Formula, Symmetry, System, measured, Theory, Remark, Formation energy [eV per atom]
NbMo, Cmm2, -, -, LAK, -, -0.06
TaMoS4, P-3m1, -, -, PBE+D3(BJ), -, -1.07
Al1 Cu1 Ti1, "P3m1, no. 156", -, -, PET-OMat-S (machine-learned potential), -, -0.09
Cl2 Cu1 F2 Ga1, "P4mm, no. 99", -, -, PBE+D3(BJ), -, -1.26
HfVN2, P4/mmm, spins ferromagnetic, -, DFT (PBEsol), -, -1.51
S3 Se3 Sn4 Te2, "P3m1, no. 156", -, -, MACE-MPA-0 (machine-learned potential), doubtful: it includes the strain energy of another functional's geometry, -0.06
Fe2 Hf1 Mg1 Pt2, "Imm2, no. 44", -, -, DFT (PBE), -, -0.54
Cu1 Ga1 Sb2 Zn1, "Pmmm, no. 47", -, -, DFT (PBE), -, 0.19
Al4 Sr1, "I4/mmm, no. 139", -, -, r²SCAN+D3(BJ), doubtful: it includes the strain energy of another functional's geometry, -0.25
Al1 Au1 In2 Sb4, "P-4m2, no. 115", -, -, DFT (PBE), -, -0.04
ordered Sn₀.₅Si₀.₅C, "P-4m2, no. 115", -, -, DFT (PBEsol), -, 0.34
Mo1 S4 Sn1, "P2/m, no. 10", -, -, DFT-LDA, doubtful: it includes the strain energy of another functional's geometry, -0.56
Cs1 Hg1 Mo1 S4, "F-43m, no. 216", -, -, DFT (PBEsol), -, -0.33
Na1 O3 Sb1, "Cmcm, no. 63", -, -, DFT (r2SCAN), -, -1.80
rock salt CdTe, -, -, CdTe (F-43m): formation enthalpy = -92 kJ/mol (298 K), DFT (PBEsol), -, -0.26
Cl2 P1 Rb5, "P4/mmm, no. 123", -, -, PET-MAD-S 1.6+D3(BJ) (machine-learned potential), -, -1.16